Computed values

According to MACE-MPA-0+D3(BJ) (machine-learned potential), Hf2ZrS4Se2 (space group P3m1, No. 156) has a lowest optical-branch frequency at the BZ center (negative for an imaginary mode) of 18.13 cm⁻¹.
According to DFT (r2SCAN), LuInNb2O8 (space group Cm, No. 8) has a mean atomic volume of 15 Å³/atom.
According to DFT-PBEsol, NiCuTe (space group F-43m, No. 216) has a compression modulus of 120 GPa.
According to DFT (r2SCAN), K3AgBr3I (space group Cm, No. 8) has an ε_s of 6.